Computed values

Be3SeS2 in Cmc21 by HSE06 → magnetic moment 0.00 Bohr magnetons per atom
Li4Zn3S5 in I-4m2 by HSE06 → computed energy band gap 3.44 eV
RbSi₅P₃ in Pmmn by HSE06 → computed energy band gap 0.91 eV
CCTO (CaCu₃Ti₄O₁₂) in Im-3 by r2SCAN → enthalpy of formation -2.58 eV/atom
NbCrSi in P-62m by r2SCAN → atomic volume 14.7 Å³ per atom
MgPdIn in F-43m, (331) facet by r2SCAN → surface energy γ 0.93 J/m²
Ca₆AlSi₂ in Pnma by r2SCAN → density 2.10 g/cc, energy relative to the most stable decomposition products 36 meV/atom, cohesive energy 3.22 eV/atom
Sc₂HfIr₂Au₂ in I4/mmm by r2SCAN → enthalpy of formation -0.93 eV/atom
cadmium metastannate (CdSnO₃) in R3c by HSE06 → enthalpy of formation -1.43 eV/atom
Pt3Ag5Ga in P-3m1 by r2SCAN → enthalpy of formation -0.20 eV/atom
BaVO₃Cl in Pnma by HSE06 → computed lowest direct bandgap 3.68 eV
Pb₇CuTi₁₅NbO₄₀ in Cm, (201) facet by r2SCAN → surface energy γ 0.76 J/m²
Ca₂ZnHfO₅ in Pnma by HSE06 → computed energy band gap 5.04 eV
YAl₇N₈ in Cm by r2SCAN → enthalpy of formation -1.53 eV/atom
BaSm₂WON₄ in I4/mcm by r2SCAN → enthalpy of formation -1.76 eV/atom
Ba₃Si₆O₁₂N₂ in Cm by r2SCAN → atomic volume 14.7 Å³ per atom